First-principles data

## m-zirconium(IV) oxide, zirconium vacancy, charge -3, spin 1/2, about C1 symmetry, nucleus: Zr with 7 O at 2.04 to 2.29 Å, 2.06 Å from the atom with the most spin
PBEsol on HSE06 geometries results
remark: this charge is never the stable one; the sign means little, as η is near 1
quadrupole coupling eQVzz/h of ⁹¹Zr: 25.1 MHz

## ordered Hf0.5Zr0.5O2 (Pc, monoclinic), oxygen–zirconium divacancy, polar orthorhombic phase, Hf and Zr in alternate (001) planes, charge -1, spin 1/2, on the O site with 1 Hf and 2 Zr at a mean 2.11 Å, about C1 symmetry, nucleus: Zr with 7 O at 2.07 to 2.27 Å, 3.79 Å from the atom with the most spin
PBEsol on HSE06 geometries results
remark: this charge is never the stable one
quadrupole coupling eQVzz/h of ⁹¹Zr: 16.0 MHz
net spin on the atom (in its Voronoi cell): 0.006 electrons